[r²SCAN on HSE06 geometries] wurtzite aluminium nitride, oxygen dopant on a nitrogen site next to a titanium dopant on an aluminum site, charge -1, spin 3/2, about C1 symmetry, nucleus: Al with 3 N at 1.90 to 1.95 Å and 1 O at 1.91 Å, 2.85 Å from the atom with the most spin (remark: the isotropic part lacks core polarization): isotropic ²⁷Al hyperfine coupling a = 40.2 MHz, axial ²⁷Al hyperfine coupling b (A∥ = a + 2b) = 5.41 MHz